[DFT (PBEsol)] Ba2AuO4 (space group I4/mmm, no. 139) (remark: without LO-TO splitting): highest optical phonon frequency at Γ = 556 cm-1
[HSE06 hybrid DFT] PdAuNi2Sn8 (space group I4/mmm, no. 139): formation energy per atom = -0.20 eV/atom
[HSE06 hybrid DFT] Ga4NP2Sb (space group Pmm2, no. 25): transverse wave speed cT in a polycrystalline solid = 3.173 km s⁻¹, elastic-constant Debye temperature TD = 389.6 K
[HSE06 hybrid DFT] HgGeSb2 (space group R-3m, no. 166): calculated VBM–CBM gap = 0.00 eV
[r2SCAN meta-GGA] Cs2HgGeS4 (space group C2, no. 5), using the Cs2HgSnS4 cell parameters (remark: without LO-TO splitting): highest optical phonon frequency at Γ = 402 cm-1
[HSEsol] Sc2RuP (space group Amm2, no. 38): calculated VBM–CBM gap = 0.00 eV
[r2SCAN meta-GGA] La2S3 (space group R-3c): minimum optical phonon frequency ω_min at the Γ point (imaginary modes negative) = 71.43 cm-1, average lattice thermal conductivity at 300 K = 3.479 W m⁻¹ K⁻¹, 300 K lattice thermal conductivity (LTC) transverse to the c axis = 3.545 W m⁻¹ K⁻¹, c-axis phonon thermal conductivity κph at T = 300 K = 3.347 W m⁻¹ K⁻¹, directionally averaged lattice thermal conductivity at 300 K without isotope scattering = 3.482 W m⁻¹ K⁻¹; vs observed: La2S3 (phase not stated): thermal conductivity = 2.3 W/(m K) (293 K); La2S3 (γ, Th3P4-defect structure, I-43d): thermal conductivity = 2.3 W/(m K)
[optB88-vdW] TaNb6VSe4 (space group I4mm, no. 107) (remark: doubtful: it includes the strain energy of another functional's geometry): energy of mixing ΔE_mix (reference states: TaNb3Se2 and Nb3VSe2, both in space group P4mm) = 7.527 meV atom⁻¹
[DFT (PBEsol)] Ga3PSb2 (space group P3m1, no. 156): minimum optical phonon frequency ω_min at the Γ point (imaginary modes negative) = 30.57 cm-1
[PET-OMAD-S (machine-learned potential)] ZrRhPdCu (space group Pmmm, no. 47) (remark: without LO-TO splitting): highest optical phonon frequency at Γ = 216 cm-1
[r2SCAN meta-GGA] Ti2Nb3 (space group R-3m), on the lattice of Ti2W3: mean nearest-neighbor separation = 2.667 angstrom, mean bond length between the Nb site and its 8 nearest neighbours = 2.745 angstrom
[optB88-vdW] CaSrF2 (space group C2/m): density of states within about 0.4 eV of the Fermi energy = 0.446 states/eV per atom
[TPSS] bismuth oxytelluride (space group I4/mmm, no. 139), (001)-plane biaxial strain: +1.6%: density of states within about 0.2 eV of the Fermi energy = 0.060 states/eV per atom, energy relative to the unstrained structure = 5.183 meV atom⁻¹, average in-plane normal stress (+ tensile, − compressive) = 2.571 GPa
[r2SCAN meta-GGA] InGaSSe2 (space group Cc, no. 9), (010)-plane biaxial strain: -1%: average volume per atom = 26.1 Å³/atom
[r2SCAN meta-GGA] W2Ru5Al (space group Amm2, no. 38): calculated VBM–CBM gap = 0.00 eV
[OFR2] TaNbPdNi (space group P4mm): average volume per atom = 15.2 Å³/atom
[r2SCAN meta-GGA] ZrAl2 (space group P6/mmm), -3% uniaxial strain along [1-100] (remark: doubtful): energy relative to the unstrained structure = 10.02 meV atom⁻¹
[AM05] WC-type niobium mononitride (space group P-6m2, no. 187), -2% axial strain in the [11-20] direction: minimum optical phonon frequency ω_min at the Γ point (imaginary modes negative) = 536.4 cm-1
[r2SCAN meta-GGA] Mg4TaNbN6 (space group Cm): average volume per atom = 13.2 Å³/atom
[DD-r2SCANH] Mg2CdHgTe4 (space group P3m1, no. 156): calculated VBM–CBM gap = 1.44 eV
[BEEF-vdW] Ra2YAsO6 (space group Fm-3m): average volume per atom = 14.8 Å³/atom
[DFT (PBEsol)] ordered Mg0.25Zn0.75Se (space group Amm2, no. 38): isotropic aggregate VP = 3.834 km s⁻¹, transverse wave speed cT in a polycrystalline solid = 1.442 km s⁻¹, elastic-constant Debye temperature TD = 167.8 K
[revTPSS] Sn2Si3C4Ge (space group I-4m2) (remark: doubtful: it includes the strain energy of another functional's geometry): formation energy per atom = 0.36 eV/atom
[B1WC] half-Heusler lithium zinc arsenide, at a pressure of 4.5 GPa: calculated VBM–CBM gap = 1.67 eV; vs observed: LiZnAs (F-43m) at ambient pressure: band gap = 1.5 eV (direct)